First-principles data

With r2SCANh, we obtain for Zn2W3O8 [P213] an atomic volume of 11.6 A^3/atom. With r²SCAN, we obtain for the manganese iron hafnium nitride MnFeHfN3 [P3m1] an atomic volume of 12.0 A^3/atom. Calculations on GeSe3 [Cmce] with r2SCAN+rVV10 yield an atomic volume of 28.5 A^3/atom. With r2SCAN+U, we obtain for NFO [Pmma] an atomic volume of 10.5 A^3/atom. With r2SCAN+U+rVV10, we obtain for the bismuth iron palladium oxide Bi2FePdO6 [P-1] an atomic volume of 12.7 A^3/atom. Calculations on the niobium silicide Nb4Si3 [C2/c] with r²SCAN yield an atomic volume of 15.9 A^3/atom. Calculations on CaF11In4Na15O9 [Pm] with r²SCAN yield an atomic volume of 12.3 A^3/atom. With r2SCAN+U+rVV10, we obtain for the manganese bromide Mn3Br8 [C2/c] an atomic volume of 27.4 A^3/atom.